DFT results

formula & space group & case & functional & remark & mean atomic volume [Å³/atom] \\
\hline
cubic Cs2AuInBr6 & Fm-3m & at 2 GPa & rev-vdW-DF2 & - & 32.0 \\
KIn2CP & P4mm & -1.5% biaxial strain in the (110) plane & DFT-LDA & doubtful: it relaxed to a cell whose proportions differ from the given one's by over 8% & 23.5 \\
hexagonal Rb3Sb & P63/mmc & - & DFT (PBEsol) & - & 47.6 \\
orthorhombic InGaAlP3 & Imm2 & biaxial ε∥ = +1%, (001) plane & PBE+D3(BJ) & - & 22.2 \\